Calculated properties

Ba$_2$YTaO$_6$ (space group No. 225), N$_{O}$, Δμ at the growth limit of lowest defect ΔH$_f$ by r²SCAN with HSE06 band edges (remark: further charges may be stable; The perfect crystal gains by a distortion that a defect or a carrier set off in another calculation, so it is probably unstable at 0 K, and these numbers are for the undistorted form) => defect formation enthalpy with the Fermi energy at midgap 1.32 eV
ordered Cd$_{0.75}$Zn$_{0.25}$S (space group No. 215), N$_{S}$ by r²SCAN with HSE06 band edges => full width at half maximum of the emission band at 300 K for electron capture at charge 0 0.33 eV
Ru0.75Ni0.25Si (space group P213), random alloy by r2SCAN (remark: Its Ni was calculated without spin, though such an ion may have a moment. In our three tests the state with spin was the lower, so these values may be a wrong state's) => formation energy -0.60 eV atom⁻¹
SrHf(BO3)2 (space group R-3), (10-14) surface, ending in O over O and SrHfB2O2, from the bulk band edges by HSE06 => IP 7.84 eV